r2SCAN-L run on Al₃RhTa₂ (P6₃/mmc), point defect Nb_{Ta}, 1 in 12 finished: DOS within ~0.4 eV of EF = 0.604 states/eV per atom
AM05 run on bcc niobium finished: DOS within ~0.4 eV of EF = 1.472 states/eV per atom
r2SCAN meta-GGA run on Y6PdIn2 (P-62m), neutral In interstitial, 27-atom cell finished: DOS within ~0.4 eV of EF = 0.949 states/eV per atom
r2SCAN meta-GGA run on L12 TiPt3 (Pm-3m), La substituting for Ti, 1 in 8 finished: DOS within ~0.4 eV of EF = 0.457 states/eV per atom
GFN1-xTB (tight binding) run on ordered PtS₀.₂Se₁.₆Te₀.₂ (P3m1), neutral point defect S_{Pt} (site 1 of 5), 45-atom cell finished: DOS within ~0.4 eV of EF = 0.288 states/eV per atom
r2SCAN+rVV10 run on Au₇Bi (Fm-3m), neutral point defect Hᵢ, 32-atom cell finished: DOS within ~0.4 eV of EF = 0.297 states/eV per atom
r2SCAN+SOC run on AuBa₈N₂ (C2/m) finished: DOS within ~0.4 eV of EF = 0.847 states/eV per atom
r2SCAN meta-GGA run on AuCu4In (F-43m), Sn substituting for In, 1 in 4 finished: DOS within ~0.4 eV of EF = 0.334 states/eV per atom